Calculated properties

When a sheet of SnGeSSe (P21/m) (2 layers) is calculated with MS2, the valence band maximum below the vacuum level is 4.86 eV.

We ran PBEsol on scandium at the lead position (Sc(Pb)) in orthorhombic K₂PbO₃ (potassium plumbate) (No. 36) (substituted fraction x = 1/6) and found that its calculated energy gap between occupied and unoccupied states is 0.000 eV.

When lead at the antimony position (Pb(Sb)) (site 1 of 2) in trigonal SnSb₄Te₇ (No. 164) (substituted fraction x = 1/12) is calculated with HSE06 (remark: doubtful: it includes the strain energy of another functional's geometry), the substitution energy is -0.46 eV.

When neutral interstitial copper (Cuᵢ) in monoclinic IrAg₂BaF₈ (No. 10) (cell size N_atoms = 36) is calculated with r²SCAN, the largest atomic shift in the host crystal is 0.735 angstrom.

We ran PBEsol+D3 on the (3 1 1) surface of purple plague (AuAl₂) (No. 225) (t_film = 5.4 Å) (remark: doubtful: it includes the strain energy of another functional's geometry) and found that its surface energy is 1.84 J/m².

When Si substituting for Al in Co2FeAl (Fm-3m) (1 in 8) is calculated with PBEsol (remark: doubtful), the D(E) averaged from about 0.4 eV below to about 0.4 eV above E_F is 0.511 states/eV per atom and the spin polarization near the Fermi level is -18.58 %.

When a neutral palladium antisite on the nickel site (Pd(Ni)) in cubic Ni₄PdSc (No. 216) (cell size N_atoms = 24) is calculated with PBEsol, the D(E) averaged from about 0.4 eV below to about 0.4 eV above E_F is 1.230 states/eV per atom.

We ran r²SCAN on cubic Cr₅MgTe₈ (No. 216) and found that its volume is 27.5 Å^3/atom.

When a neutral fluorine self-interstitial (Fᵢ) in tetragonal PdRb₂F₅ (No. 123) (32 atoms per supercell, pure elements as reference) is calculated with rev-vdW-DF2 (remark: doubtful: it includes the strain energy of another functional's geometry), the defect formation energy is -1.25 eV.

When a neutral Hf-on-Al antisite (site 2 of 2) in Hf2ZrRhAu2Al3 (Amm2) (36-atom cell, from the pure elements) is calculated with HSE06 (remark: doubtful: it includes the strain energy of another functional's geometry), the defect formation energy is 1.43 eV.

When Se substituting for P in In3N2P (Cc) (1 in 6) is calculated with r²SCAN, the unit-cell parameter a is 11.25 angstrom, the cell length b is 6.535 angstrom, the c is 7.088 angstrom, the average of the 4 shortest interatomic distances from the doping site is 2.659 angstrom and the ΔV/V (per-atom volumes) is 1.217 %.

When beryllium at the indium position (Be(In)) (site 1 of 2) in gamma-indium monoselenide (No. 160) (substituted fraction x = 1/14) is calculated with HSE06+D3(BJ) (remark: doubtful: it includes the strain energy of another functional's geometry), the substitution energy is 0.85 eV.

When monoclinic KGeF₂Cl (No. 11) is calculated with PBEsol, the G_Hill is 5.77 GPa, the Young's modulus (Voigt–Reuss–Hill average) is 14.78 GPa, the Poisson's ratio (Hill) is 0.281, the longitudinal wave speed c_L in a polycrystal is 2.583 km/s and the transverse sound velocity v_t of the polycrystalline aggregate is 1.425 km/s.

We ran HSEsol on tetragonal ZnNiPtHf(1 0 0) (No. 119) (t_film = 5.9 Å) and found that its D(E) averaged from about 0.2 eV below to about 0.2 eV above E_F is 0.536 states/eV per atom.

We ran r2SCAN+SOC on a neutral iridium antisite on the indium site (Ir(In)) in tetragonal In₄Ir₄Ba₃ (No. 121) (cell size N_atoms = 33) and found that its D(E) averaged from about 0.4 eV below to about 0.4 eV above E_F is 0.626 states/eV per atom.

We ran OFR2 on As substituting for P (next to 2 Al, 1 Ga and 1 P) in GaAlP2 (C2/m) (1 in 16) (remark: doubtful: it includes the strain energy of another functional's geometry) and found that its substitution energy is 0.26 eV.

We ran MACE-MPA-0 (machine-learned potential) on a neutral cobalt vacancy (V(Co)) in tetragonal CoRhSrSi₂ (No. 119) (25 atoms per supercell, pure elements as reference) and found that its defect formation energy is 1.58 eV.

We ran HSE06 on cubic CoIrSc₂ (No. 225) and found that its D(E) averaged from about 0.4 eV below to about 0.4 eV above E_F is 0.351 states/eV per atom, its spin polarization near the Fermi level is -18.08 % and its largest local spin magnetic moment μ_spin is 1.571 μ_B.

When the (001) surface of AgNO3 (P21212) (20.4 Å film) is calculated with HSE06, the calculated bandgap energy is 3.96 eV.

We ran GAM on neutral interstitial argon (Arᵢ) in tetragonal Zn₂Mg₂CsAs₃ (No. 115) (32 atoms per supercell, pure elements as reference) (remark: doubtful: it includes the strain energy of another functional's geometry) and found that its defect formation energy is 2.90 eV.

When the (110) surface of FeCo2Ni2 (I4mm) (7.0 Å film) is calculated with HSE06 (remark: doubtful), the E_vac − E_F is 4.20 eV.

We ran r2SCAN+D3(BJ) on a sheet of Pt5Se9Te (Cm) (1 layer) and found that its E_form is -0.33 eV/atom.

When a neutral tin antisite on the iridium site (Sn(Ir)) (site 2 of 3) in rhombohedral Sn₂Ir₃Sc₂ (No. 160) (cell size N_atoms = 28) is calculated with PBEsol, the D(E) averaged from about 0.4 eV below to about 0.4 eV above E_F is 0.299 states/eV per atom.

We ran HSE06 on gallium at the sulfur position (Ga(S)) (site 3 of 8) in monoclinic AsS₂ (No. 4) (substituted fraction x = 1/16) and found that its calculated maximum gap around the Fermi energy is 0.815 eV, its calculated energy gap between occupied and unoccupied states is 0.692 eV, its net spin magnetic moment per cell is 1 μ_B and its largest local spin magnetic moment μ_spin is 0.103 μ_B.

We ran PBEsol on the (001) surface of MnCoGe (Pnma) (7.0 Å film) and found that its surface energy is 2.33 J/m².

When tetragonal Zn₃Rh₄Sb(1 0 0) (No. 139) (t_film = 4.3 Å) is calculated with HSE06, the D(E) averaged from about 0.2 eV below to about 0.2 eV above E_F is 0.553 states/eV per atom.

When orthorhombic AlGa₂Sr(0 0 1) (No. 62) (t_film = 11.4 Å) is calculated with HSE06 (remark: doubtful: it includes the strain energy of another functional's geometry), the surface energy is 0.86 J/m².

We ran optB88-vdW on Sb substituting for Se (site 5 of 6) in a sheet of Pt2SSe3 (5.56% Sb) (remark: doubtful) and found that its E_vac − E_F is 5.87 eV.

We ran PBEsol+DMFT on nickel at the tantalum position (Ni(Ta)) (site 1 of 2) in 4Hb-tantalum disulfide (dopant: Ni, 8.33%) and found that its largest paramagnetic-state d-shell local moment at long times is 0.980 μ_B and its max. d-shell μ_inst is 1.289 μ_B.

When a neutral germanium antisite on the nickel site (Ge(Ni)) in tetragonal RuNiLaGe₂ (No. 119) (25 atoms per supercell, pure elements as reference) is calculated with r2SCAN+rVV10, the defect formation energy is 1.63 eV.

We ran PBEsol on trigonal TaWVC₃(11-20) (No. 156) (t_film = 4.6 Å) and found that its surface energy is 3.27 J/m².

When monoclinic Co₃FeB₄ (No. 8) is calculated with LDA, the magnetization M is 0.05 μB per atom.